DFT results

Mo2RuNi (space group P4/mmm)
functional: GGA-PBEsol
density of states within about 0.2 eV of the Fermi level: 0.643 states/eV per atom
mean Fermi velocity: 4.959 10⁵ m/s
shear modulus (Hill average): 130.4 GPa
Young's modulus (Hill average): 339.7 GPa
elastic constant C11: 378.8 GPa
elastic constant C12: 264.1 GPa

HfZr$_2$C$_2$ (space group No. 166)
functional: LAK
density of states within about 0.2 eV of the Fermi level: 0.417 states/eV per atom